First-principles data

crystal & theory & remark & result \\
\hline
K(100) (Im$\bar{3}$m)/BaZrN$_2$(001) (P4/nmm) junction & r2SCAN+rVV10 & this method failed a lab check: work of separation & work of interfacial separation 0.28 J m-2 \\
TaTe$_4$(100) (P4/mcc)/YSi$_2$(11$\bar{2}$0) (P6/mmm) junction & r2SCAN+rVV10 & - & work of interfacial separation 0.66 J m-2; shortest film–substrate distance 2.96 Å; junction contact potential 1.02 eV \\
LaCuOS(001) (P4/nmm)/AlInN$_2$(100) (Pmc2$_1$) [wurtzite (11-20)] junction & r2SCAN+rVV10 & - & work of interfacial separation 2.42 J m-2; shortest film–substrate distance 1.85 Å; interfacial dipole -0.22 eV \\
In(110) (I4/mmm)/CaH$_2$(100) (Pnma) junction & r2SCAN+rVV10 & this method failed a lab check: work of separation & work of interfacial separation 0.51 J m-2 \\
Ga$_2$AsP(100) (P$\bar{4}$m2) [zincblende (110)]/P$_2$O$_5$(100) (Pnma) junction & r2SCAN+rVV10 & - & work of interfacial separation 0.20 J m-2; shortest film–substrate distance 2.19 Å; interfacial dipole 0.35 eV \\
Mg(0001)/TaN-terminated ε-Fe2N-type Ta$_2$N(10$\bar{1}$1) interface & r2SCAN+rVV10 & - & work of separation (WoS) 1.94 J m-2; interfacial work of adhesion (bounded above by 2γ of the metal) 1.33 J m-2; wetting angle 0 degrees; separation between the metal and substrate slabs 1.71 Å \\
Re(0001) on W-ended WC(0001) (tungsten carbide structure) & r2SCAN+rVV10 & - & work of separation (WoS) 5.76 J m-2; interfacial work of adhesion (bounded above by 2γ of the metal) 5.76 J m-2; wetting angle 37 degrees; separation between the metal and substrate slabs 2.31 Å \\
ScSb(100) (Fm$\bar{3}$m)/AlP(110) (F$\bar{4}$3m) junction & r2SCAN+rVV10 & this method failed a lab check: work of separation & work of interfacial separation 0.64 J m-2 \\
Cu$_2$ZnGeTe$_4$(001) (I$\bar{4}$)/BN(100) (F$\bar{4}$3m) junction & r2SCAN+rVV10 & - & work of interfacial separation 1.20 J m-2; shortest film–substrate distance 1.92 Å; interfacial dipole 0.21 eV \\
Fd-3m YNi2(110) on F-43m GaAs(110) & r2SCAN+rVV10 & this method failed a lab check: work of separation & work of interfacial separation 2.57 J m-2 \\
VTc(111) (Pm$\bar{3}$m)/NiBr$_2$(0001) (R$\bar{3}$m) junction & r2SCAN+rVV10 & this method failed a lab check: work of separation & work of interfacial separation 1.23 J m-2 \\
ScSb(100) (Fm$\bar{3}$m)/Sb$_2$TeSe$_2$(0001) (R3m) junction & r2SCAN+rVV10 & this method failed a lab check: work of separation & work of interfacial separation 0.36 J m-2 \\